Simulation summary

Q: What does SevenNet-l3i5 (machine-learned potential) give for Hf3Co3Ge2Si [P-6] (remark: without LO-TO splitting)?
A: The top optical phonon is 356 cm⁻¹.

Q: What does PBEsol give for TaCu [R-3m, No. 166]?
A: The density of states within about 0.2 eV of the Fermi level is 0.761 states/eV per atom and the mean Fermi velocity is 5.420 10⁵ m/s.

Q: What does PBE give for In4GaAs5 [I-4m2]?
A: The shear modulus (Hill average) is 26.99 GPa, the Young's modulus (Hill average) is 68.68 GPa, the elastic constant C11 is 91.06 GPa, the elastic constant C12 is 21.18 GPa, the elastic constant C13 is 38.19 GPa and the elastic constant C33 is 74.88 GPa.

Q: What does SevenNet-l3i5 (machine-learned potential) give for SnSi4C2Ge3 [Cm, No. 8] (-2% uniaxial strain along [001])?
A: The volume is 18 Å³ per atom.

Task: estimate the PBEsol result for half-Heusler TaFeSb (-0.5% biaxial strain in the (001) plane).
Answer: lowest optical phonon at the zone centre (negative if imaginary) 181.9 cm⁻¹, mean electronic relative permittivity 20.90 and long-wavelength refractive index (mean over directions) 4.571

Q: What does PET-OMat-S (machine-learned potential) give for HfTaSi3Ge [Cm] (remark: without LO-TO splitting)?
A: The top optical phonon is 403 cm⁻¹.

Q: What does GLLB-SC give for Ba3ZrTi2O9 [P4mm, No. 99] (at 15 GPa) (remark: doubtful)?
A: The hole mass (harmonic mean over directions) is 1.538 m_e.

Task: estimate the MACE-MPA-0 (machine-learned potential) result for Pb6S5Se [P-3m1, No. 164] (remark: without LO-TO splitting).
Answer: top optical phonon 260 cm⁻¹

Task: estimate the PBE result for HfZrTiO6 [P3m1, No. 156].
Answer: volume 11 Å³ per atom

Q: What does PBE give for Co3PtGeSi3 [R3, No. 146] (-1.2% biaxial strain in the (0001) plane)?
A: The strain normal to the (0001) plane is 1.117 %.

Q: What does PBEsol give for AlIn3Sb2Bi2 [Fmm2]?
A: The density of states within about 0.2 eV of the Fermi level is 0.299 states/eV per atom.

Task: estimate the PET-OMAD-S (machine-learned potential) result for Ga7PAs5Sb [R3m, No. 160].
Answer: lowest optical phonon at the zone centre (negative if imaginary) 31.38 cm⁻¹

Q: What does PBE give for a two-dimensional crystal of Ta4MoS10 (+0.8% biaxial strain in its plane)?
A: The work function is 5.9 eV.

Q: What does PBEsol give for SnSi5C2Ge4 [Pm, No. 6] (-1.5% biaxial strain in the (001) plane, other dimensions held)?
A: The mean distance to the nearest neighbour is 2.142 Å, the shortest distance from Si to its first shell of neighbours is 1.844 Å and the longest distance from Si to its first shell of neighbours is 2.497 Å.

Task: estimate the PBEsol result for AuSiAs [F-43m].
Answer: lowest optical phonon at the zone centre (negative if imaginary) 143.3 cm⁻¹

Q: What does PBE give for a sheet of AgBiCl4 (+4% uniaxial strain along a shortest lattice vector, other dimensions held)?
A: The ionization potential is 6.7 eV.